First-principles data

With SevenNet-0+D3(BJ) (machine-learned potential), we obtain for sodium copper trifluoride [Pnma, no. 62] (remark: doubtful: it relaxed to a cell whose proportions differ from the given one's by over 8%) an E_form of -2.0 eV/atom.